vdW-DF-cx predicts that HfTiAu (P4/nmm) has an electronic DOS in a window of about ±0.2 eV centered on the Fermi energy of 0.440 states/eV per atom.

rev-vdW-DF2 predicts that HfNb$_{2}$ (P$\bar{6}$m2) has an electronic DOS in a window of about ±0.2 eV centered on the Fermi energy of 1.201 states/eV per atom, an average electron speed at the Fermi level of 3.265 10⁵ m/s, an elastic constant C$_{11}$ of 208.0 GPa, an elastic constant C$_{12}$ of 125.5 GPa, an elastic constant C$_{13}$ of 87.01 GPa and an elastic constant C$_{33}$ of 283.7 GPa.